Calculated properties

ZrS3 (zirconium trisulfide) [P2_1/m], under uniaxial strain of -2.25% in the [001] direction, other dimensions fixed; HSE06+D3; conduction-band effective mass 0.74 m₀
1T-Sc2CCl2; r2SCAN+SOC; conduction-band effective mass 0.58 m₀
cesium iridium fluoride Cs2IrF5 [P4/mmm]; DFT-HSE06 (remark: doubtful); conduction-band effective mass 0.62 m₀
C6H6N4O2 [P-1], +1% isotropic strain within the (100) plane; HSE06+D3(BJ) (remark: doubtful); conduction-band effective mass 2.31 m₀
tantalum niobium oxide TaNbO5 [Pm], +2.4% isotropic strain within the (001) plane; DFT (LDA) (remark: doubtful); conduction-band effective mass 0.40 m₀
M-niobium pentoxide [I4/mmm]; DFT-HSE06; conduction-band effective mass 0.51 m₀ [expt.: Nb2O5 (phase not stated): electron mass = 3 m_e (density-of-states)]
ordered BeHg0.5Zn0.5Te0.5Se1.5 [Cm], +1.6% equibiaxial strain in (001), other strain components zero; DFT-PBEsol; conduction-band effective mass 0.09 m₀
ordered Al0.8In0.2P0.4Sb0.6 [Imm2]; r2SCAN+rVV10; conduction-band effective mass 0.38 m₀
Hf2 S5 Se1 Sn1 [P3m1], -1.5% isotropic strain within the (0001) plane; r2SCAN+D3(BJ); conduction-band effective mass 0.48 m₀
gallium aluminum phosphide GaAl6P7 [R3m]; DFT-r2SCAN; conduction-band effective mass 0.33 m₀
Cu1 In1 S2 Se1 Sr1 [Cmcm]; DFT-r2SCAN; conduction-band effective mass 0.22 m₀
OF2 (oxygen difluoride) [Pnma], at 6 GPa; DFT (LDA); conduction-band effective mass 1.56 m₀
BP (boron phosphide) [P6_3/mmc]; r2SCAN+rVV10; conduction-band effective mass 0.43 m₀ [expt.: BP (zincblende, F-43m): electron mass = 0.67 m_e (300 K)]
Tl2SnCl6 (thallium hexachlorostannate) [Fm-3m], -1.5% isotropic strain within the (001) plane; DFT-PBEsol; conduction-band effective mass 0.40 m₀
Bi2 O9 Si3 [P6_3/m]; HLE17; conduction-band effective mass 0.92 m₀
magnesium cadmium beryllium selenide Mg3Cd2BeSe6 [P3m1]; GLLB-SC; conduction-band effective mass 0.21 m₀